First-principles data

## monoclinic (P21/c) Hf0.5Zr0.5O2 with N on 6.25% of the anion sites and compensating vacancies on 3.12% of the O sites, stress-free, one quasi-random Hf16Zr16O58N4 cell
r2SCAN results
average clamped static dielectric constant: 18.6
lowest principal static κ at fixed strain: 16.2
intermediate principal static dielectric constant (strain-clamped): 19.6
maximum principal static dielectric constant, strain-clamped: 19.9

## borophosphosilicate glass with three B and two P to 14 Si (modelled as Si28B6P4O75), reaction Si-O + H2 → Si-H + H-O of one molecule with one Si-O bond, at one 1.6 Å bond picked for a low transition state, with the attacked Si bonded to 4 O, and the leaving O to 2 Si at an angle of 149° to the bond
r2SCAN+rVV10 results
remark: not checked against measurements; the glass is a bond-switching model
encounter complex energy relative to the infinitely separated molecule and glass: 0.12 eV

## 4H-SiC (space group P63mc), Cl on C's site next to Si on C's site, 4H polytype, charge +3, C1 symmetry, local vibrational mode: the 2nd highest of 2, in a phonon gap
HSE06 at r2SCAN's lattice results
remark: its lab check passed, but had no case like this
harmonic frequency: 689 cm-1

## monoclinic HfO2 (space group #14), B(i) defect, total magnetization (μB): 1 for q = +2, 0 for q = +1, metastable minimum for q = +2
r2SCAN results
remark: one charge is never the lowest (negative U); this method missed its lab check
transition level ε(+2/+1) measured from the VBM: 2.33 eV
transition level ε(+2/+1) measured down from the CBM: 2.26 eV

## Si, V(Si)–In(Si) pair, charge 0, spin 1/2, about C2h symmetry, nucleus: Si with 3 Si at 2.35 to 2.38 Å and 1 In at 2.86 Å, with the most spin, mean of 2 alike
r2SCAN on HSE06 geometries results
remark: sensitive to the k-mesh; the isotropic part lacks core polarization
²⁹Si Fermi contact term: -186 MHz
axial component b of the ²⁹Si hyperfine tensor (A∥ = a + 2b): -21.3 MHz

## wurtzite GaN with Sc on 41.7% of the cation sites, (0001) film at +1% biaxial strain, one quasi-random Ga28Sc20N48 cell, uniform polarization reversal through the layered hexagonal structure
r2SCAN+rVV10 results
remark: this method missed its lab check; real films switch at far lower fields
Ec,int from the path's maximum slope, forward direction: 17.8 MV/cm
intrinsic switching field from the maximum slope of the energy path, backward: 17.8 MV/cm

## amorphous InGaZnO4 generated with a cooling rate of 270 K/ps, O atom (bonded to 4 Zn; 3.15 Å from the defect) at interstitial H (charge -1; as H on metal; nearest metals Zn at 1.7 Å, In at 1.9 Å, Ga at 2.9 Å, In at 3.1 Å and Ga at 3.5 Å)
LAK on r2SCAN geometries results
remark: such values missed their lab check; a learned potential made the glass; usually not the lowest form at this charge; includes a lasting rearrangement of the glass
¹⁷O C_Q: -1.58 MHz

## Ru(0001) with one hcp-bound O atom per four top-layer Ru atoms (2×2 periodicity), Si atom (bonded to 3 Cl and Si) of intact adsorbed Si2Cl6, surface coverage 0.99 nm⁻²
PBEsol ΔSCF on r2SCAN+rVV10 geometries results
remark: its lab check passed, but had no case like this; at best metastable, as a reacted form is lower
Si 2p3/2 core-level binding energy (CLBE, Fermi-level reference, aligned to one measured peak): 101.54 eV

## MgO, O(i) defect, defect charge of -2
r2SCAN results
Q_O (Bader, single atom at r = 0.0 Å from the defect centre): -1.54 e
mean QTAIM charge q(Mg) of 4 atoms 1.8 Å from the centre of the defect: 1.66 e
mean QTAIM charge q(O) of 4 atoms 2.3 Å from the centre of the defect: -1.63 e
mean QTAIM charge q(O) of 7 atoms 3.5 Å from the centre of the defect: -1.67 e

## amorphous Al2O3 bearing 7.2 OH groups per square nanometer, F atom (in CHF2; bonded to C; one of 2 alike) of reacted CF2 (turned into CH2F2O (with H2O from the slab, with no bond to the surface)), surface coverage 0.90 nm⁻²
PBEsol ΔSCF on r2SCAN+rVV10 geometries results
remark: not checked against measurements; one small patch, and a learned potential made the glass; the surface is metastable, as it has a lower form; other products may be lower
chemical shift ΔEb of the fluorine 1s binding energy relative to fluorine bonded to carbon in CF2 vapour: -2.16 eV

## Ta (space group Im-3m), Cu migration by the vacancy mechanism, on Ta's site, paired with a vacancy of Ta
optB86b-vdW on r2SCAN geometries results
remark: not checked against measurements
Em (3D): 0.98 eV
energy of the highest solute–vacancy exchange transition state above the lowest-energy solute–vacancy pair: 0.98 eV
solute–vacancy binding energy (positive = attractive): 0.38 eV

## O_Se in free-standing monolayer 1T-HfSe2
r2SCAN+rVV10 results
remark: not checked against measurements
defect formation energy in the neutral charge state, with chemical potentials set by O2 gas and solid Se: -2.87 eV

## the gas-phase dissociative electron attachment e⁻ + InH(OH2) → InH⁻ + H2O
PBE0-D3(BJ)//ωB97X-D3(BJ) results
remark: not checked against measurements
thermochemical threshold Eth(0 K): -0.10 eV

## trigonally bonded (sp²) a-BN, one Ne atom, bottleneck in one glass cell, ring composition 6 B + 6 N, center-to-nearest-atom distance 1.88 Å in the unperturbed host, shortest contact r(Ne···B) = 2.17 Å
rev-vdW-DF2 on r2SCAN+rVV10 geometries results
remark: not checked against measurements; the glass is a bond-switching model; counted from a lower form of the glass
percolation barrier for diffusion through the glass, measured from the deepest site: 3.20 eV

## amorphous SiO2 surface bearing 4.1 OH groups per nm², tricarbonyl(trimethylenemethane)ruthenium adsorbed on a full inhibitor layer of HCOOH (bound by HCOOH + OH* → CHO2* + H2O; 4.1 per nm²), less one molecule per cell,, 1.45 nm² surface unit cell, gas-phase pressure of 10 Pa
transition-state theory on ωB97M-V//r2SCAN+rVV10 results
remark: not checked against measurements; one patch of a glass that a learned potential made; the slab has a lower form; with estimated vibrations
lg θeq for molecular adsorption at 250 °C, with no reactions considered: -8.4

## (Si, Ce) co-doped monoclinic HfO2 (P21/c) with 6.25% Si and 6.25% Ce on the cation sites, fully relaxed, single Hf28Si2Ce2O64 SQS
PBEsol results
remark: not checked against measurements
orientationally averaged ε∞: 4.99

## Pd atom inserted into amorphous Ta2N, largest interstitial voids as initial sites, relaxed, arithmetic mean over sites
r2SCAN results
remark: this method missed its lab check; a learned potential made the glass; other atoms move most in some hops; the glass settled further at some sites; single hops understate the barrier to diffusion
single-hop diffusion barrier, easiest hop: 1.67 eV
solution energy at the easiest hop's saddle against bulk Pd: 1.25 eV

## vacant Si site near the boundary between SiO2 and a Si(110) substrate, in Si, d = 2.9 Å from interface 1, site CN = 4 (Si), EF − EV(Si) = 0, referenced to Si
HISS results
remark: one site in one model; not checked against measurements
formation energy of the defect with charge q = 0: 4.18 eV
formation energy of the defect with charge q = -1: 5.13 eV

## pristine Co(0001), C atom (in C10H9Ru; bonded to H, 2 C and Ru; one of 9 alike) of reacted RuCp2 (split into C10H9Ru (on Co) and H (on Co)), surface coverage 1.19 nm⁻²
PBEsol ΔSCF on r2SCAN+rVV10 geometries results
remark: its lab check passed, but had no case like this; other products may be lower; the hole is probably overscreened in this small cell; a charge-transfer final state, so the main line may lie higher
C 1s core-level binding energy (CLBE, Fermi-level reference, aligned to one measured peak): 285.03 eV

## gaseous Mo(OH)3, name: trihydroxomolybdenum
CCSD(T)//ωB97X-D3(BJ) results
remark: not checked against measurements; spin-contaminated
vertical EA: 0.61 eV
electron affinity (adiabatic): 0.85 eV
first VDE of the corresponding monoanion: 0.97 eV

## pristine NiSi(010) in the Pnma setting with b as the smallest lattice parameter, P atom (in Cl2P; bonded to 2 Cl, and to 2 Si of the surface) of reacted PCl3 (split into Cl2P (on Ni and Si) and Cl (on Si)), surface coverage 0.89 nm⁻²
r2SCAN ΔSCF on r2SCAN+rVV10 geometries results
remark: its lab check passed, but had no case like this; the thin slab distorts; the surface is metastable, as it has a lower form; other products may be lower
P 2p3/2 core-level binding energy (CLBE, Fermi-level reference, aligned to one measured peak): 131.20 eV

## gaseous SeF6, name: selenium hexafluoride
r2SCAN-D4//ωB97X-D3(BJ) results
remark: not checked against measurements
IE_v: 14.34 eV
adiabatic ionization energy (cation is a weakly bound complex of fragments): 14.23 eV
vertical EA: 1.57 eV
first VDE of the corresponding monoanion: 4.44 eV

## gas-phase reaction Ta(NtBu)(NMe2)3 + HF → Ta(NtBu)F(NMe2)2 + HNMe2
transition-state theory on ωB97M-V//PBE0-D3(BJ) results
remark: not checked against measurements; the reactants first form a complex; the barrier from the reactants' complex may be much higher
log10 of the rate per molecule in s⁻¹ at a co-reactant partial pressure of 100 Pa and 200 °C: 5.8
log10 of the rate per molecule in s⁻¹ at a co-reactant partial pressure of 100 Pa and 300 °C: 5.2
log10 of the rate per molecule in s⁻¹ at a co-reactant partial pressure of 100 Pa and 400 °C: 4.9

## gas-phase reaction Zn(C2H5)(acac) → Zn(acac) + C2H5, acac: acetylacetonate
a collision-limit estimate on CCSD(T)//PBE0-D3(BJ) with Lindemann falloff results
remark: not checked against measurements
lg(k_upper / s⁻¹) at 300 °C, 100 Pa of N2: -7.4